Computed values

Compound, Case, Method, Remark, Bonded O–H distance [Å], Bonded O–Si distance [Å], O(surface)-Al(adsorbate) bond distance [Å]
α-cristobalite SiO2(101) slab with single (Q3) silanols at a coverage of 4.9 nm⁻², "surface O atom (bonded to H and Si, and to Al of the adsorbate; 0.1 Å below the adsorbate-free surface's top heavy atom) beside the adsorbed product of the step O-AlMe2* + NH3 → O-AlMe(NH2)* + CH4 (earlier: AlMe3 monomer binds at O-H and loses Me as CH4), θ = 0.61 nm⁻²", r²SCAN+rVV10, the product may have lower forms, 0.97, 1.69, 1.98